Calculated properties

tetragonal strontium vanadium oxide Sr$_7$V$_2$O$_{11}$ (space group I4/mmm) by r2SCAN+U => formation energy -3.0 eV/atom
rhombohedral C1 La1 N2 (space group R$\bar{3}$m) by r2SCAN+rVV10 => formation energy -0.8 eV/atom